DFT results

Within MS-PBEl, HfRu2As2 [I4/mmm] is found to have a cell volume per atom of 16.2 Å^3/atom.

InGaB2N4 [I-42m] (+1.6% biaxial strain in the (110) plane) was studied in DFT (r2SCAN), where its lowest optical phonon frequency at Γ (imaginary shown as negative) equals 203.5 1/cm, its direction-averaged lattice contribution to the thermal conductivity at room temperature equals 17.15 W m-1 K-1 and its orientation-averaged phonon thermal conductivity at room temperature for isotopically pure material equals 17.29 W m-1 K-1.

Within MACE-MPA-0 (machine-learned potential), Ti2V [Cmcm] is found to have a cell volume per atom of 15.8 Å^3/atom.

Within hybrid DFT (HSE06), Ga4BAs5 [I-4m2] (-2% uniaxial strain along [100]) is found to have a unit cell dimension c of 28.13 Å, a crystal density of 5.345 g/cc, an average distance from each atom to its closest neighbor of 2.353 Å, a shortest bond length from B to its first coordination sphere of 2.202 Å, a longest B bond length in the first coordination shell of 2.233 Å and a mean ε_trans of 0.405 %.

Within hybrid DFT (HSE06), ZnTlAlSe3Te [P1] is found to have an E_form of -0.62 eV/atom.

Within hybrid DFT (HSE06), LaMoO4 [C2/c] is found to have a total magnetic moment per atom of 0.17 μB/atom.

Ga7As6Sb [I-4m2] was studied in DFT-PBEsol, where its B_0 equals 66 GPa.

CsClF6 [R-3] (-1.6% biaxial strain in the (0001) plane) was studied in hybrid DFT (HSE06), where its computed energy gap equals 4.58 eV.

TaPt6Al [P4/mmm] was studied in PET-OMat-S (machine-learned potential), where its lowest optical phonon frequency at Γ (imaginary shown as negative) equals 82.13 1/cm.

alpha-PbO [P4/nmm] (+1.5% uniaxial strain along [001]) was studied in rev-vdW-DF2, where its computed energy gap equals 1.34 eV. In the lab, unstrained PbO (α, P4/nmm) shows a band gap of 1.96 eV (direct).

Within DFT-PBEsol, Pd2AuCu2 [C2/m] is found to have a Debye temperature derived from elastic moduli of 266.5 K.

Ni4SnSiO8 [F-43m] (at 4 GPa) was studied in DFT (r2SCAN) (remark: without LO-TO splitting), where its highest Γ-point phonon frequency equals 787 1/cm.